DFT results

When a β-Ga2O3 film (C2/m phase, (-201) orientation, free-standing, 6 cation layers) (indexed on a 12.2 × 3.0 × 5.8 Å cell, 2×1 cell, with 2 × (O added as a peroxide) on each face per 45 Å² cell) is calculated with r2SCAN+rVV10 (remark: not checked against measurements; rough), the singlet-to-triplet excitation energy is 2.4 eV.